Compound  Space group  System  Method  Highest long-lived on-site d-electron moment in the paramagnetic (PM) phase [Bohr magnetons]  Largest equal-time local magnetic moment of any d shell [Bohr magnetons]
CsCl-type CoSi  Pm-3m  Zn substituting for Co, 3.12% Zn  PBEsol+DMFT  0.268  1.317